brownmillerite In2Sr2O5, +1.6% [100] uniaxial strain by SG4 → strain-induced change in total energy 1.112 meV per atom, longitudinal stress in uniaxial tension (+) or compression (−) 1.610 GPa
rhombohedral Al4C3 in R-3m, no. 166, biaxial ε∥ = -1%, (10-10) plane by PBEsol → strain-induced change in total energy 2.632 meV per atom, average in-plane stress (tensile positive) -3.700 GPa
CaS3 in Aea2, no. 41, biaxial ε∥ = -0.75%, (001) plane by r²SCAN+D3(BJ)-ATM → strain-induced change in total energy 0.581 meV per atom, average in-plane stress (tensile positive) -0.570 GPa
Cd3MgTe4 in P3m1, no. 156, +1% [1-100] uniaxial strain by MACE-MPA-0 (machine-learned potential) → strain-induced change in total energy 0.371 meV per atom, longitudinal stress in uniaxial tension (+) or compression (−) 0.333 GPa
WCaO4 in I41/a, no. 88, biaxial ε∥ = +1.5%, (001) plane by LDA → strain-induced change in total energy 3.160 meV per atom, average in-plane stress (tensile positive) 2.965 GPa
In3AlN2PAs in P1, no. 1, -2% [001] uniaxial strain by PBEsol → strain-induced change in total energy 2.610 meV per atom, longitudinal stress in uniaxial tension (+) or compression (−) -2.168 GPa
ZnInTlSiTe4 in I222, no. 23, +1% [100] uniaxial strain by LDA → strain-induced change in total energy 0.476 meV per atom, longitudinal stress in uniaxial tension (+) or compression (−) 0.609 GPa
AlGaInN3 in Cm, no. 8, biaxial ε∥ = -0.8%, (010) plane by SevenNet-0 (machine-learned potential) → strain-induced change in total energy 1.780 meV per atom, average in-plane stress (tensile positive) -2.854 GPa
ZnPtHfMg in F-43m, no. 216, biaxial ε∥ = +0.75%, (001) plane by MACE-MPA-0 (machine-learned potential) → strain-induced change in total energy 0.880 meV per atom, average in-plane stress (tensile positive) 1.094 GPa
TaP in I41md, no. 109, -2.4% [110] uniaxial strain by revTPSS → strain-induced change in total energy 12.50 meV per atom, longitudinal stress in uniaxial tension (+) or compression (−) -10.76 GPa
GaInP2 in P3m1, no. 156, -1.5% [1-100] uniaxial strain by GFN1-xTB (tight binding) → strain-induced change in total energy 1.541 meV per atom, longitudinal stress in uniaxial tension (+) or compression (−) -1.356 GPa
cubic diamond (C), biaxial ε∥ = +1.5%, (110) plane by PET-OMat-S+D3(BJ) (machine-learned potential) → strain-induced change in total energy 9.273 meV per atom, average in-plane stress (tensile positive) 17.09 GPa
SnSiGe2 in R3m, +3% biaxial strain in the (0001) plane by SevenNet-l3i5 (machine-learned potential) → strain-induced change in total energy 14.57 meV per atom, average in-plane stress (tensile positive) 2.953 GPa
NbSbP2O10 in P4mm, +1.6% biaxial strain in the (001) plane by r²SCAN+D3(BJ)-ATM → strain-induced change in total energy 7.370 meV per atom, average in-plane stress (tensile positive) 6.238 GPa
PtHfS4 in P-3m1, no. 164, biaxial ε∥ = -1%, (0001) plane by LDA → strain-induced change in total energy 2.514 meV per atom, average in-plane stress (tensile positive) -2.123 GPa
ScBa2O3F in P4/nmm, no. 129, -0.8% [001] uniaxial strain by PBEsol → strain-induced change in total energy 0.346 meV per atom, longitudinal stress in uniaxial tension (+) or compression (−) -0.857 GPa
WZ InP, +1.5% [1-100] uniaxial strain by r2SCAN → strain-induced change in total energy 1.690 meV per atom, longitudinal stress in uniaxial tension (+) or compression (−) 1.420 GPa
Cu2O in Pn-3m, +3% shear strain between [110] and [001] by r2SCAN → strain-induced change in total energy 0.238 meV per atom, shear stress 0.201 GPa
alpha-Zr in P63/mmc, +4.5% shear strain between [11-20] and [0001] by PET-MAD-S 1.6 (machine-learned potential) → strain-induced change in total energy 3.608 meV per atom, shear stress 1.043 GPa
wurtzite InSb in P63mc, +3% shear strain between [0001] and [1-100] by PBEsol → strain-induced change in total energy 1.522 meV per atom, shear stress 0.474 GPa
PbLi2GeS3Se in Cm, no. 8, biaxial ε∥ = +1%, (010) plane by r2SCAN → strain-induced change in total energy 0.912 meV per atom, average in-plane stress (tensile positive) 0.661 GPa
Al4NP3 in Amm2, no. 38, biaxial ε∥ = +1.5%, (001) plane by PET-OMAD-S (machine-learned potential) → strain-induced change in total energy 3.222 meV per atom, average in-plane stress (tensile positive) 1.947 GPa
PbK2Se2O8 in R-3m, no. 166, under biaxial strain of -2.4% in the (11-20) plane, other dimensions fixed by PET-OMat-S+D3(BJ) (machine-learned potential) → strain-induced change in total energy 6.239 meV per atom, average in-plane stress (tensile positive) -2.889 GPa
GaBNAs in P-6m2, no. 187, under biaxial strain of +1% in the (0001) plane, other dimensions fixed by PET-OMAD-S+D3(BJ) (machine-learned potential) → strain-induced change in total energy 4.803 meV per atom, average in-plane stress (tensile positive) 4.962 GPa